Mn$_{2}$V$_{3}$AlS$_{8}$ (No. 166), at the lattice parameters of Mn$_{2}$Cr$_{3}$AlS$_{8}$; PBEsol+DMFT; computed band gap: 0.00 eV
C30H16N9 (P-1), at 1 GPa; HSE06+D3(BJ); computed band gap: 0.40 eV
Cd$_{3}$CaO$_{4}$ (No. 65), biaxially strained by +0.5% in the (001) plane; r2SCAN meta-GGA; computed band gap: 0.74 eV
CrPS4, sheet; HSE06 hybrid DFT; computed band gap: 2.15 eV
Pt$_{2}$Al (No. 62), biaxially strained by +1.5% in the (100) plane; DFT-LDA; computed band gap: 0.00 eV
Al$_{3}$Cu$_{4}$ (No. 139), at the lattice parameters of Ti$_{3}$Cu$_{4}$; MS-B86bl; computed band gap: 0.00 eV; vs expt.: unstrained Al3Cu4 (monoclinic): band gap = 0 eV (metallic, no gap)
SnSi$_{4}$O$_{9}$ (No. 5); r2SCAN0; computed band gap: 5.41 eV
Hf$_{3}$TaSe$_{8}$ (No. 166); r2SCAN+D3(BJ) (remark: doubtful: two programs disagree under rev-vdW-DF2); computed band gap: 0.00 eV
MnCoHfSi$_{2}$ (No. 119); HSE06 hybrid DFT; computed band gap: 0.00 eV
Ba$_{3}$W$_{2}$O$_{9}$ (No. 166), at 3 GPa; HSE06 hybrid DFT; computed band gap: 4.21 eV
PbBF$_{5}$ (No. 31); HSE12; computed band gap: 7.26 eV
K$_{2}$InBiCl$_{6}$ (No. 146); HSE06 hybrid DFT; computed band gap: 3.29 eV
AuAg (No. 141), relaxed from I41/amd; BEEF-vdW; computed band gap: 0.00 eV
CoPtO$_{3}$ (No. 65); GGA-PBEsol; computed band gap: 0.00 eV
MgC2 (P42/mnm); HSE06 hybrid DFT; computed band gap: 3.79 eV
La$_{2}$YBiTe$_{2}$ (No. 44), uniaxially strained by +1.2% along [001]; HSE12; computed band gap: 0.00 eV
CrPt2In (P4/mmm); GGA-PBEsol; computed band gap: 0.00 eV
BaZrPbO$_{5}$ (No. 15), biaxially strained by +1% in the (100) plane; LAK; computed band gap: 1.75 eV
Pb$_{2}$Mg$_{2}$SSe$_{3}$ (No. 156), at the lattice parameters of Pb$_{2}$Cd$_{2}$SSe$_{3}$; HSE06 hybrid DFT; computed band gap: 1.83 eV
Ba$_{3}$GaO (No. 221); SCAN; computed band gap: 0.00 eV
Co$_{4}$Pd (No. 139), biaxially strained by +1.5% in the (100) plane; GGA-PBEsol; computed band gap: 0.00 eV
Mg$_{5}$TeSe$_{4}$ (No. 71); B3PW91; computed band gap: 2.08 eV
tetragonal bilayer Ruddlesden–Popper La$_{3}$Ni$_{2}$O$_{7}$; HSE06 hybrid DFT; computed band gap: 0.00 eV
Nb$_{4}$Mo$_{8}$IrRh$_{3}$ (No. 8), biaxially strained by +3% in the (001) plane; r2SCAN+SOC; computed band gap: 0.00 eV
MgCdS$_{2}$ (No. 156); HSEsol; computed band gap: 2.97 eV
Fe$_{2}$Co$_{2}$Pd$_{3}$ (No. 160); GGA-PBEsol; computed band gap: 0.00 eV
La$_{2}$Si$_{2}$O$_{7}$ (No. 12), at 10 GPa; evGW0@r2SCAN; computed band gap: 7.21 eV
Sn$_{2}$Cr$_{3}$S$_{8}$ (No. 12), at the lattice parameters of Sn$_{2}$Cr$_{3}$Se$_{8}$; HSE06 hybrid DFT; computed band gap: 0.00 eV
RbKCu$_{2}$C$_{4}$ (No. 115), at 4 GPa; DD-r2SCANH; computed band gap: 3.35 eV
monoclinic GaTe (No. 12); HSE06@PBE; computed band gap: 1.54 eV; vs expt.: band gap = 1.8 eV (0 K)
InAlO$_{3}$ (No. 161), -1.5% biaxial strain in (0001), no Poisson relaxation; r2SCAN meta-GGA; computed band gap: 3.30 eV
SnF$_{4}$ (No. 15), at 1 GPa; HSE06+D3; computed band gap: 5.49 eV